Simulation summary

Task: estimate the r2SCAN+rVV10 result for the reaction Zr-O + NH3 → Zr-NH2 + H-O of one molecule with one Zr-O bond in amorphous phase of ZrSiO4 (lowest-lying among such bonds considered) (remark: this method missed its lab check on reaction energies; a learned potential made the glass; the search is unsure in glasses with a metal; the attacked bond doesn't fully break).
Answer: ΔrE relative to the infinitely separated molecule and glass, negative if exoergic -0.77 eV

Q: What does transition-state theory on RPBE//r2SCAN+rVV10 give for the etch step (*O)SiF3 + HCl(g) + NH3(g) → *OH + NH3(g) + SiClF3(g) (HCl breaking the last Si-O back bond, with NH3 as the proton's relay; once the site has reacted with 2 HF) on OH-terminated SiO2(101) (α-cristobalite, single silanols, 4.9 OH nm⁻²) (A_cell = 1.63 nm²) (remark: r2SCAN+rVV10 missed its lab check on barriers; a higher saddle may lie on the way; a proton is already shared or passed in the adsorbed state; the saddle covers only a later part of the step; this method's largest rise lies between other states)?
A: The log base 10 of the per-second reaction rate constant of the adsorbed species at 25 °C is -14.7, the log base 10 of the per-second reaction rate constant of the adsorbed species at 250 °C is -3.1 and the log base 10 of the per-second reaction rate constant of the adsorbed species at 600 °C is 3.1.